ferroelectric orthorhombic HfO$_{2}$, defect pair of an interstitial H atom and a substitutional Al impurity at the Hf site by PBE0 → donor level (+/0) above E$_{v}$ 0.87 eV, transition level (0/2−) above E$_{v}$ 4.88 eV
Mg2Al2S5 (space group P-3m1), interstitial Al by HSE06 → transition level (3+/+) above E$_{v}$ 1.47 eV, transition level (3+/+) below E$_{c}$ 1.47 eV
cinnabar-type HgSe (space group P3221), La on Hg's site by HSE06 (remark: further charges may be stable) → donor level (+/0) above E$_{v}$ 1.41 eV, donor level (+/0) below E$_{c}$ 0.01 eV
F$_{4}$Zr (space group No. 14), interstitial Li atom by r2SCAN with HSE06 band edges (remark: further charges may be stable) → donor level (+/0) above E$_{v}$ 6.52 eV, donor level (+/0) below E$_{c}$ 1.32 eV
tetragonal LaOF (space group P4/nmm), Mg on La's site by r2SCAN with HSE06 band edges (remark: further charges may be stable) → acceptor level (0/−) above E$_{v}$ 1.26 eV, acceptor level (0/−) below E$_{c}$ 5.10 eV
Hg3CdS4 (space group Pmn21), interstitial H by DD-RSH-CAM → donor level (+/0) above E$_{v}$ 1.12 eV, donor level (+/0) below E$_{c}$ 0.00 eV
HoO$_{4}$Ta (space group No. 15), Ho-on-Ta antisite by HSE06 (remark: further charges may be stable; 4f levels left out) → acceptor level (0/−) above E$_{v}$ 0.76 eV, acceptor level (0/−) below E$_{c}$ 4.96 eV, double acceptor level (−/2−) above E$_{v}$ 1.30 eV, double acceptor level (−/2−) below E$_{c}$ 4.41 eV
magnesite (MgCO3) (space group R-3c), N on O's site by r2SCAN with HSE06 band edges (remark: further charges may be stable) → acceptor level (0/−) above E$_{v}$ 3.58 eV, acceptor level (0/−) below E$_{c}$ 3.58 eV
m-O$_{2}$Zr, defect pair of a substitutional Hf impurity at the Zr site and a substitutional Ge impurity at the Zr site by PBE0 → donor level (+/0) above E$_{v}$ 0.97 eV, transition level (0/2−) above E$_{v}$ 4.09 eV
CuGaHg$_{2}$S$_{4}$ (space group No. 82), Cu-on-Hg antisite, at (0, 0, 0.5) on the 2b Wyckoff position by DD-RSH-CAM → acceptor level (0/−) above E$_{v}$ 1.00 eV, acceptor level (0/−) below E$_{c}$ 0.27 eV
ZnBeGe2N4 (space group I-4), Ge vacancy, site 2d at 0 0.5 0.75 by r2SCAN with HSE06 band edges (remark: further charges may be stable) → transition level (4+/3+) above E$_{v}$ 0.29 eV, transition level (4+/3+) below E$_{c}$ 3.53 eV, triple donor level (3+/2+) above E$_{v}$ 0.39 eV, triple donor level (3+/2+) below E$_{c}$ 3.44 eV, double donor level (2+/+) above E$_{v}$ 1.21 eV, double donor level (2+/+) below E$_{c}$ 2.62 eV
CdCu$_{2}$GeSe$_{2}$Te$_{2}$ (space group No. 42), substitutional Al impurity at the Ge site by HSE06 → acceptor level (0/−) above E$_{v}$ 0.03 eV, acceptor level (0/−) below E$_{c}$ 0.58 eV
tetragonal rutile O$_{2}$Sn, defect pair of a substitutional Sb impurity at the Sn site and a substitutional Ga impurity at the Sn site by PBE0 → double donor level (2+/+) above E$_{v}$ 0.41 eV, donor level (+/0) above E$_{v}$ 0.76 eV
GaInO$_{4}$Zn (space group No. 10), defect pair of an interstitial H atom and an interstitial F atom, ordered alloy structure by PBE0 → donor level (+/0) above E$_{v}$ 0.94 eV
K2NiF4-type Ca$_{2}$O$_{4}$Si (space group No. 139), substitutional P impurity at the Si site by HSE06 → transition level (+/−) above E$_{v}$ 4.94 eV, transition level (+/−) below E$_{c}$ 1.19 eV
Mo$_{2}$O$_{11}$P$_{2}$ (space group No. 62), substitutional N impurity at the O site, crystallographic site 4c, frac. coords. [0.41, 0.25, 0.86] by HSE06 → acceptor level (0/−) above E$_{v}$ 2.14 eV, acceptor level (0/−) below E$_{c}$ 2.08 eV
ordered In$_{0.5}$Ga$_{1.5}$O$_{3}$ (space group No. 8), Ga interstitial by HSE06 (remark: further charges may be stable; The perfect crystal gains by a distortion that a defect or a carrier set off in another calculation, so it is probably unstable at 0 K, and these numbers are for the undistorted form) → triple donor level (3+/2+) above E$_{v}$ 3.18 eV, triple donor level (3+/2+) below E$_{c}$ 0.17 eV, double donor level (2+/+) above E$_{v}$ 3.27 eV, double donor level (2+/+) below E$_{c}$ 0.08 eV, donor level (+/0) above E$_{v}$ 3.33 eV, donor level (+/0) below E$_{c}$ 0.02 eV
B$_{2}$CaGeO$_{6}$ (space group No. 148), B-site vacancy by HSE06 → triple acceptor level (2−/3−) above E$_{v}$ 3.83 eV, triple acceptor level (2−/3−) below E$_{c}$ 2.87 eV
As$_{2}$Hf$_{2}$IrRh (space group No. 6), substitutional Se impurity at the As site, at (0.12, 0.5, 0.88) on the 1b Wyckoff position by HSE06 → donor level (+/0) above E$_{v}$ 0.56 eV, donor level (+/0) below E$_{c}$ 0.00 eV
M'-type LuO$_{4}$Ta, substitutional Ti impurity at the Ta site by r2SCAN with HSE06 band edges → acceptor level (0/−) above E$_{v}$ 1.17 eV, acceptor level (0/−) below E$_{c}$ 4.58 eV, double acceptor level (−/2−) above E$_{v}$ 5.32 eV, double acceptor level (−/2−) below E$_{c}$ 0.44 eV
ordered Cd$_{0.25}$Zn$_{0.75}$Te (space group No. 215), substitutional Nd impurity at the Cd site by HSE06 (remark: 4f levels left out) → donor level (+/0) above E$_{v}$ 1.85 eV, donor level (+/0) below E$_{c}$ 0.19 eV
B-type O$_{3}$Sc$_{2}$ (space group No. 12), substitutional Zr impurity at the Sc site, 4i position, fractional coordinates 0.14, 0, 0.49 by HSE06 (remark: further charges may be stable) → donor level (+/0) above E$_{v}$ 4.81 eV, donor level (+/0) below E$_{c}$ 0.42 eV
ordered CdGe$_{0.5}$Si$_{0.5}$As$_{2}$ (space group No. 82), Cd-site vacancy, crystallographic site 2c, frac. coords. [0, 0.5, 0.25] by r2SCAN+rVV10 with HSE06 band edges → acceptor level (0/−) above E$_{v}$ 0.02 eV, acceptor level (0/−) below E$_{c}$ 0.99 eV, double acceptor level (−/2−) above E$_{v}$ 0.07 eV, double acceptor level (−/2−) below E$_{c}$ 0.94 eV
tetragonal zircon BiO$_{4}$V (space group No. 141), O interstitial by r2SCAN with HSE06 band edges → donor level (+/0) above E$_{v}$ 0.74 eV, donor level (+/0) below E$_{c}$ 3.00 eV, transition level (0/2−) above E$_{v}$ 1.89 eV, transition level (0/2−) below E$_{c}$ 1.85 eV
Mg2CdZnSe4 (space group I-42m), F on Se's site by r2SCAN+rVV10 with HSE06 band edges → transition level (+/−) above E$_{v}$ 2.15 eV, transition level (+/−) below E$_{c}$ 0.56 eV
Ge4SeS3 (space group P-1), Se on Ge's site, site 2i at 0.24 0.86 0.37 by HSE06 → transition level (0/2−) above E$_{v}$ 0.86 eV, transition level (0/2−) below E$_{c}$ 0.78 eV
As$_{4}$Ca$_{3}$Ge$_{2}$ (space group No. 14), substitutional Sn impurity at the As site, 4e Wyckoff site, (x, y, z) = (0.49, 0.2, 0.77) by r2SCAN with HSE06 band edges → acceptor level (0/−) above E$_{v}$ 0.49 eV, acceptor level (0/−) below E$_{c}$ 0.73 eV
α-Al2O3 (space group R-3c), C on O's site next to Si on Al's site by HSE06 (remark: the host may rearrange around C_O–Si_Al(+7); C_O–Si_Al(+7) may not be converged; C_O–Si_Al(+5) has rearranged away from the named sites; C_O–Si_Al(+5) may not be converged; the host may rearrange around C_O–Si_Al(+5)) → transition level (7+/5+) above E$_{v}$ 0.55 eV, transition level (7+/5+) below E$_{c}$ 7.55 eV
Al$_{2}$Se$_{4}$Zn (space group No. 82), interstitial H atom by r2SCAN with HSE06 band edges → transition level (+/−) above E$_{v}$ 1.90 eV, transition level (+/−) below E$_{c}$ 1.40 eV
SrMgF4 (space group Cmc21), F vacancy, site 4a at 0 0.47 0.39 by DD-RSH-CAM → donor level (+/0) above E$_{v}$ 10.58 eV, donor level (+/0) below E$_{c}$ 2.79 eV, acceptor level (0/−) above E$_{v}$ 11.01 eV, acceptor level (0/−) below E$_{c}$ 2.36 eV
S$_{3}$SbTl$_{3}$ (space group No. 160), interstitial H atom by DD-RSH-CAM → transition level (+/−) above E$_{v}$ 1.51 eV, transition level (+/−) below E$_{c}$ 0.48 eV
GaAl3N4 (space group Pmn21), Ho on Ga's site by r2SCAN with HSE06 band edges (remark: 4f levels left out) → donor level (+/0) above E$_{v}$ 0.32 eV, donor level (+/0) below E$_{c}$ 4.64 eV